Simulation summary

Compound; Symmetry; Case; Method; Remark; Binding energy of the lowest-energy configuration found (positive = attractive) [eV]
copper (Cu); Fm-3m, cubic; Si_Cu–Si_Cu defect pair, periodic simulation cell of 108 sites; RPBE on rescaled r2SCAN geometries; "the same calculation in r2SCAN missed its lab check on indium's pairs in Cu and Ag; may not be converged with the k-mesh"; 0.019